Calculated properties

| Crystal | Space group | Theory | Result |
|---|---|---|---|
| rhombohedral Sn2PdSr | R-3m | r2SCAN | energy width ΔE of the hyperbolic window 0.00 eV; average interband ε₂ between 800 and 2500 nm 12 |
| triclinic C16H8S4Se4 | P-1 | r²SCAN+rVV10 | C–H nearest-neighbor distance 1.08 Å; shortest C–C distance 1.37 Å; C–S nearest-neighbor distance 1.72 Å; C–Se nearest-neighbor distance 1.90 Å |
| tetragonal Ga3AgCu4La2 | P-4m2 | r2SCAN | CIELAB lightness L* 80; a* 4; CIELAB b* (+ yellow, − blue) 7; chroma C* 9 |
| KGdCuO3 | C2/m | r²SCAN+U | magnetization M 0.00 μB per atom |